Simulation summary

Calculations on an O atom (of a hydroxyl; neighbours Ga at 1.92 Å (which has 4 O), Ga at 1.98 Å (4 O); H at 0.977 Å; 0.98 Å from the defect) at interstitial H (charge +1; as a hydroxyl; nearest metals Ga at 2.4 Å, Ga at 2.5 Å, Ga at 2.5 Å, Ga at 2.6 Å and In at 3.2 Å) in In-Ga-O in the amorphous phase (In:Ga at. ratio 1:1) (1 eV broadening applied, energy calibrant: measured ZnO peak) with r2SCAN with half a core hole (remark: not checked against measurements; a learned potential made the glass) yield a height of the only peak in the O K-edge absorption cross-section of 1.79 Mb.

Calculations on an O atom (neighbours Zn at 2.00 Å (which has 4 O), Zn at 2.01 Å (4 O), Zn at 2.06 Å (4 O), In at 2.06 Å (4 O); 2.26 Å from the defect) at an O vacancy (charge +2; the missing O was bonded to 2 In and 2 Zn; nearest metals Zn at 2.2 Å, In at 2.5 Å, In at 2.6 Å, Zn at 2.7 Å and Zn at 3.1 Å) in In-Zn-O in the amorphous phase (In:Zn at. ratio 1:2) (1 eV broadening applied, energy calibrant: measured ZnO peak) with r2SCAN with a full core hole (remark: not checked against measurements; a learned potential made the glass) yield a X-ray absorption cross-section σ at O K-edge peak 1 of 2 of 1.23 Mb and a X-ray absorption cross-section σ at the 2nd of 2 O K-edge peaks of 0.51 Mb.

Calculations on an O atom (neighbours Ga at 1.93 Å (which has 4 O), In at 2.11 Å (5 O), In at 2.20 Å (5 O)) in amorphous InGaZnO4 quenched at 3 K/ps (pristine structure from quench run 6, 1 eV line broadening, absolute energy scale set by the measured peak of ZnO) with r2SCAN with half a core hole (remark: not checked against measurements; a learned potential made the glass) yield a X-ray absorption cross-section σ at O K-edge peak 1 of 5 of 0.81 Mb, a X-ray absorption cross-section σ at the 2nd of 5 O K-edge peaks of 0.72 Mb, an O K-edge NEXAFS cross section at the 3rd of 5 maxima of 0.95 Mb, a photoabsorption cross-section σ at O K-edge peak 4 of 5 of 0.97 Mb and a photoabsorption cross-section σ at O K-edge peak 5 of 5 of 0.45 Mb.

With LAK with a full core hole on r2SCAN geometries, we obtain for an O atom (of a hydroxyl; neighbours In at 2.15 Å (which has 5 O), In at 2.16 Å (5 O), In at 2.33 Å (6 O); H at 0.968 Å; 0.97 Å from the defect) at interstitial H (charge +1; as a hydroxyl; nearest metals In at 2.7 Å, In at 2.7 Å, In at 2.9 Å, Zn at 3.1 Å and In at 3.1 Å) in amorphous 10:1:1 indium-gallium-zinc oxide (1 eV broadening applied, energy calibrant: measured ZnO peak) (remark: not checked against measurements; a learned potential made the glass) a X-ray absorption cross-section σ at O K-edge peak 1 of 3 of 1.65 Mb, a X-ray absorption cross-section σ at the 2nd of 3 O K-edge peaks of 0.70 Mb and an O K-edge NEXAFS cross section at the 3rd of 3 maxima of 0.71 Mb.

Calculations on an O atom (of a hydroxyl; neighbours In at 2.09 Å (which has 6 O), Ga at 2.15 Å (5 O), In at 2.29 Å (6 O); H at 0.978 Å; 0.98 Å from the defect) at interstitial H (charge +1; as a hydroxyl; nearest metals Ga at 2.5 Å, In at 2.6 Å, Ga at 2.7 Å, In at 2.9 Å and Ga at 2.9 Å) in amorphous 2:3:1 indium-gallium-zinc oxide (1 eV broadening applied, energy calibrant: measured ZnO peak) with r2SCAN with half a core hole (remark: not checked against measurements; a learned potential made the glass) yield a X-ray absorption cross-section σ at O K-edge peak 1 of 2 of 0.82 Mb and a X-ray absorption cross-section σ at the 2nd of 2 O K-edge peaks of 1.23 Mb.

Calculations on an O atom (neighbours Ga at 1.79 Å (which has 4 O), Ga at 1.86 Å (4 O), Ga at 2.02 Å (5 O)) in amorphous 1:3:2 indium-gallium-zinc oxide (pristine structure from quench run 6, 1 eV line broadening, absolute energy scale set by the measured peak of ZnO) with r2SCAN with a full core hole (remark: not checked against measurements; a learned potential made the glass) yield a X-ray absorption cross-section σ at O K-edge peak 1 of 2 of 1.44 Mb and a X-ray absorption cross-section σ at the 2nd of 2 O K-edge peaks of 0.71 Mb.

With r2SCAN with half a core hole, we obtain for an O atom (neighbours Ga at 1.83 Å (which has 4 O), Ga at 1.95 Å (5 O), In at 2.07 Å (4 O); 2.74 Å from the defect) at an O vacancy (charge +2; the missing O was bonded to 1 In and 2 Ga; nearest metals Ga at 2.2 Å, Ga at 2.4 Å, Ga at 2.8 Å, Ga at 2.8 Å and In at 2.9 Å) in In-Ga-O in the amorphous phase (In:Ga at. ratio 1:5) (1 eV broadening applied, energy calibrant: measured ZnO peak) (remark: not checked against measurements; a learned potential made the glass) a X-ray absorption cross-section σ at O K-edge peak 1 of 4 of 1.18 Mb, a X-ray absorption cross-section σ at the 2nd of 4 O K-edge peaks of 0.94 Mb, an O K-edge NEXAFS cross section at the 3rd of 4 maxima of 0.49 Mb and a photoabsorption cross-section σ at O K-edge peak 4 of 4 of 0.56 Mb.

With r2SCAN with a full core hole, we obtain for an O atom (neighbours In at 2.13 Å (which has 5 O), In at 2.14 Å (6 O), In at 2.26 Å (5 O)) in amorphous In2O3 (pristine structure from quench run 5, 1 eV line broadening, absolute energy scale set by the measured peak of ZnO) (remark: not checked against measurements; a learned potential made the glass) a X-ray absorption cross-section σ at O K-edge peak 1 of 3 of 0.89 Mb, a X-ray absorption cross-section σ at the 2nd of 3 O K-edge peaks of 0.76 Mb and an O K-edge NEXAFS cross section at the 3rd of 3 maxima of 0.39 Mb.

Calculations on an O atom (neighbours Ga at 1.91 Å (which has 4 O), Zn at 2.00 Å (4 O), Zn at 2.11 Å (4 O), In at 2.17 Å (4 O)) in amorphous In-Ga-Zn oxide (In:Ga:Zn = 2:1:3) (defect-free, quenched sample 3, 1 eV broadening, energy scale calibrated to ZnO's measured peak) with LAK with a full core hole on r2SCAN geometries (remark: not checked against measurements; a learned potential made the glass) yield a X-ray absorption cross-section σ at O K-edge peak 1 of 5 of 1.02 Mb, a X-ray absorption cross-section σ at the 2nd of 5 O K-edge peaks of 1.04 Mb, an O K-edge NEXAFS cross section at the 3rd of 5 maxima of 0.65 Mb, a photoabsorption cross-section σ at O K-edge peak 4 of 5 of 0.39 Mb and a photoabsorption cross-section σ at O K-edge peak 5 of 5 of 0.38 Mb.

Calculations on an O atom (neighbours Ga at 1.84 Å (which has 4 O), Zn at 1.88 Å (4 O), Zn at 1.90 Å (4 O)) in Ga-Zn-O in the amorphous phase (Ga:Zn at. ratio 1:2) (pristine structure from quench run 5, 1 eV line broadening, absolute energy scale set by the measured peak of ZnO) with LAK with a full core hole on r2SCAN geometries (remark: not checked against measurements; a learned potential made the glass) yield a X-ray absorption cross-section σ at O K-edge peak 1 of 4 of 1.08 Mb, a X-ray absorption cross-section σ at the 2nd of 4 O K-edge peaks of 0.94 Mb, an O K-edge NEXAFS cross section at the 3rd of 4 maxima of 0.53 Mb and a photoabsorption cross-section σ at O K-edge peak 4 of 4 of 0.44 Mb.

Calculations on an O atom (neighbours Ga at 2.01 Å (which has 6 O), In at 2.14 Å (5 O), In at 2.19 Å (6 O)) in amorphous 4:1:1 indium-gallium-zinc oxide (sample from quench run 5, no defects, structurally rearranged to lower energy, line broadening of 1 eV, absolute energy scale set by the measured peak of ZnO) with r2SCAN with half a core hole (remark: not checked against measurements; a learned potential made the glass) yield a X-ray absorption cross-section σ at O K-edge peak 1 of 4 of 0.88 Mb, a X-ray absorption cross-section σ at the 2nd of 4 O K-edge peaks of 0.79 Mb, an O K-edge NEXAFS cross section at the 3rd of 4 maxima of 0.85 Mb and a photoabsorption cross-section σ at O K-edge peak 4 of 4 of 0.44 Mb.

With r2SCAN with a full core hole, we obtain for an O atom (neighbours Ga at 1.86 Å (which has 4 O), Ga at 1.92 Å (5 O), Ga at 1.98 Å (6 O)) in amorphous Ga2O3 (defect-free, quenched sample 8, 1 eV broadening, energy scale calibrated to ZnO's measured peak) (remark: not checked against measurements; a learned potential made the glass) a X-ray absorption cross-section σ at O K-edge peak 1 of 2 of 1.26 Mb and a X-ray absorption cross-section σ at the 2nd of 2 O K-edge peaks of 0.91 Mb.

Calculations on an O atom (neighbours Zn at 1.92 Å (which has 4 O), Zn at 2.01 Å (4 O), Zn at 2.03 Å (4 O), Zn at 2.18 Å (5 O)) in In-Zn-O in the amorphous phase (In:Zn at. ratio 1:5) (pristine structure from quench run 5, 1 eV line broadening, absolute energy scale set by the measured peak of ZnO) with r2SCAN with half a core hole (remark: not checked against measurements; a learned potential made the glass) yield a X-ray absorption cross-section σ at O K-edge peak 1 of 4 of 1.07 Mb, a X-ray absorption cross-section σ at the 2nd of 4 O K-edge peaks of 1.07 Mb, an O K-edge NEXAFS cross section at the 3rd of 4 maxima of 0.64 Mb and a photoabsorption cross-section σ at O K-edge peak 4 of 4 of 0.57 Mb.

With LAK with a full core hole on r2SCAN geometries, we obtain for an O atom (neighbours Ga at 1.83 Å (which has 4 O), Ga at 1.83 Å (4 O), Zn at 1.95 Å (4 O)) in Ga-Zn-O in the amorphous phase (Ga:Zn at. ratio 1:1) (pristine structure from quench run 5, 1 eV line broadening, absolute energy scale set by the measured peak of ZnO) (remark: not checked against measurements; a learned potential made the glass) a X-ray absorption cross-section σ at O K-edge peak 1 of 2 of 1.41 Mb and a X-ray absorption cross-section σ at the 2nd of 2 O K-edge peaks of 0.39 Mb.

Calculations on an O atom (neighbours Ga at 1.87 Å (which has 4 O), Zn at 1.92 Å (4 O), In at 2.21 Å (6 O)) in amorphous In-Ga-Zn oxide (In:Ga:Zn = 1:4:1) (defect-free, quenched sample 1, 1 eV broadening, energy scale calibrated to ZnO's measured peak) with r2SCAN with half a core hole (remark: not checked against measurements; a learned potential made the glass) yield a X-ray absorption cross-section σ at O K-edge peak 1 of 3 of 1.13 Mb, a X-ray absorption cross-section σ at the 2nd of 3 O K-edge peaks of 1.09 Mb and an O K-edge NEXAFS cross section at the 3rd of 3 maxima of 0.49 Mb.

With r2SCAN with a full core hole, we obtain for an O atom (neighbours Ga at 1.83 Å (which has 5 O), Ga at 1.90 Å (5 O), In at 2.23 Å (6 O)) in In-Ga-O in the amorphous phase (In:Ga at. ratio 1:2) (pristine structure from quench run 8, 1 eV line broadening, absolute energy scale set by the measured peak of ZnO) (remark: not checked against measurements; a learned potential made the glass) a X-ray absorption cross-section σ at O K-edge peak 1 of 3 of 0.85 Mb, a X-ray absorption cross-section σ at the 2nd of 3 O K-edge peaks of 1.07 Mb and an O K-edge NEXAFS cross section at the 3rd of 3 maxima of 0.97 Mb.

Calculations on an O atom (neighbours Zn at 1.99 Å (which has 4 O), In at 2.13 Å (5 O), In at 2.14 Å (5 O), In at 2.15 Å (5 O); 2.81 Å from the defect) at an O vacancy (charge +2; the missing O was bonded to 3 In and 1 Zn; nearest metals In at 2.0 Å, Zn at 2.2 Å, In at 2.4 Å, In at 2.5 Å and In at 3.5 Å) in In-Zn-O in the amorphous phase (In:Zn at. ratio 1:1) (1 eV broadening applied, energy calibrant: measured ZnO peak) with r2SCAN with half a core hole (remark: not checked against measurements; a learned potential made the glass) yield a X-ray absorption cross-section σ at O K-edge peak 1 of 2 of 0.99 Mb and a X-ray absorption cross-section σ at the 2nd of 2 O K-edge peaks of 1.12 Mb.

Calculations on an O atom (neighbours Ga at 1.82 Å (which has 4 O), In at 2.23 Å (5 O), In at 2.24 Å (5 O)) in In-Ga-O in the amorphous phase (In:Ga at. ratio 3:1) (pristine structure from quench run 3, 1 eV line broadening, absolute energy scale set by the measured peak of ZnO) with r2SCAN with half a core hole (remark: not checked against measurements; a learned potential made the glass) yield a X-ray absorption cross-section σ at O K-edge peak 1 of 4 of 1.02 Mb, a X-ray absorption cross-section σ at the 2nd of 4 O K-edge peaks of 1.10 Mb, an O K-edge NEXAFS cross section at the 3rd of 4 maxima of 1.01 Mb and a photoabsorption cross-section σ at O K-edge peak 4 of 4 of 0.48 Mb.

Calculations on an O atom (neighbours Ga at 1.90 Å (which has 5 O), Zn at 1.90 Å (4 O), Zn at 1.95 Å (4 O)) in Ga-Zn-O in the amorphous phase (Ga:Zn at. ratio 2:1) (pristine structure from quench run 2, 1 eV line broadening, absolute energy scale set by the measured peak of ZnO) with r2SCAN with half a core hole (remark: not checked against measurements; a learned potential made the glass) yield a X-ray absorption cross-section σ at O K-edge peak 1 of 3 of 1.07 Mb, a X-ray absorption cross-section σ at the 2nd of 3 O K-edge peaks of 0.90 Mb and an O K-edge NEXAFS cross section at the 3rd of 3 maxima of 0.45 Mb.

With LAK with a full core hole on r2SCAN geometries, we obtain for an O atom (neighbours Zn at 2.03 Å (which has 4 O), Zn at 2.10 Å (5 O), In at 2.10 Å (5 O), In at 2.10 Å (6 O)) in In-Zn-O in the amorphous phase (In:Zn at. ratio 2:1) (pristine structure from quench run 1, 1 eV line broadening, absolute energy scale set by the measured peak of ZnO) (remark: not checked against measurements; a learned potential made the glass) a X-ray absorption cross-section σ at O K-edge peak 1 of 4 of 0.73 Mb, a X-ray absorption cross-section σ at the 2nd of 4 O K-edge peaks of 0.86 Mb, an O K-edge NEXAFS cross section at the 3rd of 4 maxima of 0.60 Mb and a photoabsorption cross-section σ at O K-edge peak 4 of 4 of 0.41 Mb.

With LAK with a full core hole on r2SCAN geometries, we obtain for an O atom (of a hydroxyl; neighbours Zn at 2.00 Å (which has 5 O), In at 2.18 Å (6 O), In at 2.25 Å (6 O); H at 1.007 Å; 1.01 Å from the defect) at interstitial H (charge +1; as a hydroxyl; nearest metals Ga at 2.4 Å, In at 2.5 Å, Zn at 2.6 Å, In at 2.6 Å and Zn at 3.0 Å) in amorphous 2:1:1 indium-gallium-zinc oxide (1 eV broadening applied, energy calibrant: measured ZnO peak) (remark: not checked against measurements; a learned potential made the glass) a height of the only peak in the O K-edge absorption cross-section of 1.40 Mb.

Calculations on an O atom (neighbours Ga at 1.85 Å (which has 4 O), Ga at 1.92 Å (4 O), Ga at 1.99 Å (4 O); 2.22 Å from the defect) at an O vacancy (charge +2; the missing O was bonded to 4 Ga; nearest metals Ga at 1.9 Å, Ga at 2.1 Å, Ga at 2.2 Å, Ga at 2.4 Å and Ga at 3.6 Å) in Ga-Zn-O in the amorphous phase (Ga:Zn at. ratio 5:1) (1 eV broadening applied, energy calibrant: measured ZnO peak) with LAK with a full core hole on r2SCAN geometries (remark: not checked against measurements; a learned potential made the glass) yield a X-ray absorption cross-section σ at O K-edge peak 1 of 2 of 1.38 Mb and a X-ray absorption cross-section σ at the 2nd of 2 O K-edge peaks of 0.80 Mb.

Calculations on an O atom (neighbours Ga at 1.85 Å (which has 4 O), Ga at 1.85 Å (4 O), In at 2.31 Å (5 O); 2.44 Å from the defect) at an O vacancy (charge 0; the missing O was bonded to 2 In and 2 Ga; nearest metals In at 1.9 Å, Ga at 2.1 Å, Ga at 2.2 Å, In at 2.4 Å and Zn at 2.9 Å) in amorphous 2:1:2 indium-gallium-zinc oxide (1 eV broadening applied, energy calibrant: measured ZnO peak) with r2SCAN with half a core hole (remark: not checked against measurements; a learned potential made the glass; it may ionize in a larger cell) yield a X-ray absorption cross-section σ at O K-edge peak 1 of 3 of 0.89 Mb, a X-ray absorption cross-section σ at the 2nd of 3 O K-edge peaks of 0.90 Mb and an O K-edge NEXAFS cross section at the 3rd of 3 maxima of 0.50 Mb.